bare Ru(0001), surface Ru atom (bonded to 9 Ru, and to 2 C of the adsorbate; 0.1 Å below the adsorbate-free surface's top heavy atom; one of 3 alike) beside the adsorbed product of the step C5H5* → C5H4* + H* (earlier: Cp is adsorbed alone), coverage 0.99 per nm² | r2SCAN ΔSCF on r2SCAN+rVV10 geometries (remark: its lab check passed, but had no case like this; the product may have lower forms) | Ru 3d5/2 XPS peak position on a Fermi-referenced binding-energy scale calibrated with one measured line: 279.79 eV | Ru 3d5/2 core-level shift with respect to the substrate line: -0.21 eV | Ru 3d5/2 BE shift from the substrate line (initial-state part only): -0.19 eV | final-state component of the Ru 3d5/2 CLS (referenced to the substrate line): -0.02 eV